Calculated properties

Sr$_{3}$Mo$_{2}$Se$_{7}$ [I4/mmm] by TPSS (remark: doubtful: it includes the strain energy of another functional's geometry) → formation energy -1.0 eV per atom